DFT results

PBEsol ΔSCF on r2SCAN geometries run on monoclinic HZO in Pc, hydrogen-vacancy pair (H(i)–V(O)), polar orthorhombic phase, Hf and Zr in alternate (001) planes, charge +1, on the O site with 2 Hf at 2.04 to 2.14 Å and 1 Zr at 2.17 Å, atom: Zr with 6 O at 2.03 to 2.23 Å and 1 H at 2.26 Å, 2.3 Å from the defect (remark: such values missed their lab check, which had only other elements; the H fills the vacancy) finished: change in zirconium 3d binding energy from its perfect-crystal value = 0.13 eV
one-shot HSE06 on r2SCAN+rVV10 orbitals and geometries run on a free-standing (11-20) film of 16 cation layers cut from wurtzite (P63mc) AlN, bare (remark: not checked against measurements; the k-mesh can miss a band edge) finished: IP (average of both sides) = 6.71 eV, χ (mean of both faces) = 2.21 eV, theoretical energy gap (counting any surface states) = 4.50 eV
r2SCAN+rVV10 run on amorphous SiBCN network in which 8% of the atoms are hydrogen (simulation cell Si28B24N54C8H10), reaction B-N + HF → B-F + H-N of one molecule with one B-N bond, at one 1.51 Å bond picked as typical, with the attacked B bonded to 2 N and 1 C, and the leaving N to 1 B and 2 Si at angles of 124° and 140° to the bond, at the transition state (remark: the glass is a bond-switching model; the attacked bond doesn't fully break) finished: Bader charge on the attacked B atom = 2.18 e, net atomic charge of the leaving N from Bader analysis = -2.16 e, net Bader charge on the reacting molecule's F = -0.77 e, AIM charge on the hydrogen atom being transferred = 0.62 e
r²SCAN run on InGaZnO4 (amorphous), Zn atom (bonded to 4 O; 3.76 Å from the defect) at an O vacancy holding two H (charge +2; as one H on metal and a hydroxyl; the missing O was bonded to 1 Ga and 3 Zn; nearest metals Zn at 1.8 Å, Zn at 1.9 Å, Zn at 2.7 Å, Ga at 3.1 Å and In at 3.4 Å) (remark: such values missed their lab check; a learned potential made the glass) finished: QCC C_Q for Zn-67 = 29.1 MHz, asymmetry parameter of the nuclear quadrupole interaction = 0.52
HSE06 on r2SCAN+rVV10 geometries run on 5-layer stack of WS2 in AbA CaC BcB CaC AcA stacking, stacking listed bottom to top, anions in uppercase (remark: not checked against measurements) finished: energy of the valence band top at the Gamma point measured from the vacuum level above = -5.537 eV, layer 1 contribution to the VBM (layers counted from the bottom) = 9 %, layer 2 contribution to the VBM (layers counted from the bottom) = 30 %, layer 3 contribution to the VBM (layers counted from the bottom) = 33 %, layer 4 contribution to the VBM (layers counted from the bottom) = 23 %, layer 5 contribution to the VBM (layers counted from the bottom) = 5 %
r2SCAN+rVV10//rev-vdW-DF2 run on *BHBr2 → *BHBr + *Br over Mo(110) (remark: the same calculation in rev-vdW-DF2 missed its lab check; the saddle is mainly another motion than the bond's breaking) finished: ETS − EIS, with the adsorbed reactant as initial state = 0.01 eV, transition-state energy relative to the gas-phase reactant = -3.03 eV
r2SCAN+rVV10 run on TiN(111) with a complete O monolayer at the would-be N positions and 1/3 ML of H bound to O, surface Ti atom (bonded to 3 O and 3 N; 1.1 Å below the surface's top heavy atom; one of 12 alike) (remark: an idealized termination) finished: shortest Ti-O bond distance = 1.97 Å, longest Ti–O bond = 2.13 Å, shortest Ti-N bond distance = 2.03 Å, longest Ti–N bond = 2.12 Å
r2SCAN + spin-orbit coupling + Boltzmann transport with a constant mean free path run on SrPdCd2 in Cmcm, r2SCAN structure, axes a < c < b (remark: not checked against measurements) finished: orbital contribution to the transverse MR ratio (3-axis avg., B·λ = 100 T·nm) = 3.2 %, orbital contribution to the transverse MR ratio (3-axis avg., B·λ = 1000 T·nm) = 75 %, orbital contribution to the longitudinal magnetoresistance at Bλ = 100 T nm, averaged over x, y and z = 1.1 %, orbital contribution to the longitudinal magnetoresistance at Bλ = 1000 T nm, averaged over x, y and z = 19 %
transition-state theory on rev-vdW-DF2//r2SCAN+rVV10 run on methylated amorphous SiO2 with 2.8 Si-CH3/nm² and 1.4 OH/nm² (model of SiOCH), reaction O-H* + RuCp2 → O-Ru(C5H5)* + CpH (RuCp2 = bis(cyclopentadienyl)ruthenium) at a full inhibitor layer of (dimethylamino)trimethylsilane (bound by SiMe3(NMe2) + H* → SiC3H9* + C2H7N; 0.7 per nm²), in-plane cell area 1.45 nm², pressure of the gas 10 Pa (remark: not checked against measurements; one patch of a glass that a learned potential made; the slab may have a lower form; with estimated vibrations) finished: Arrhenius activation energy Ea with the adsorbed state as initial state, T = 250 °C = 2.35 eV, decadic logarithm of the rate coefficient in s⁻¹ for reaction out of the adsorbed state at 250 °C = -10.6, log kb (base 10, backward reaction, s⁻¹) at 250 °C = 6.9, Ea for desorption of the gaseous product (Arrhenius, 250 °C) = 1.35 eV, lg(k_des/s⁻¹) for gaseous product desorption, T = 250 °C = 5.5, lg of the reactive collision probability at the surface at 250 °C = -24.0
r2SCAN ΔSCF on r2SCAN+rVV10 geometries run on amorphous HfO2 surface at a coverage of 6.7 OH per nm², Si atom (bonded to 2 N and 2 C) of intact adsorbed SiMe2(NMe2)2, coverage 0.84 × 10¹⁴ cm⁻² (remark: not checked against measurements; one small patch, and a learned potential made the glass) finished: ΔEb(Si 2p3/2) vs. gas-phase (CH3)2Si[N(CH3)2]2 (Si bonded to 2 N and 2 C) = -0.37 eV, initial-state part of the Si 2p3/2 shift (relative to Si bonded to 2 N and 2 C in gaseous SiMe2(NMe2)2) = 0.61 eV, final-state (screening) part of the Si 2p3/2 shift (relative to Si bonded to 2 N and 2 C in gaseous SiMe2(NMe2)2) = -0.98 eV
detailed balance with unit sticking on RPBE//rev-vdW-DF2 run on (CH3)3CNH2 adsorbed on the Si-terminated (112) surface of tetragonal MoSi2 (remark: the same calculation in rev-vdW-DF2 missed its lab check on binding energies) finished: log₁₀ of the desorption rate coefficient in s⁻¹ at 200 °C = 12.4, log₁₀ of the desorption rate coefficient in s⁻¹ at 300 °C = 13.2, log₁₀ of the desorption rate coefficient in s⁻¹ at 400 °C = 13.8
rev-vdW-DF2 run on CH3C adsorbed on Al/Ir-terminated IrAl(110) (remark: this method missed its lab check) finished: formation energy (reference species: CH4(g), H2(g)) = 1.66 eV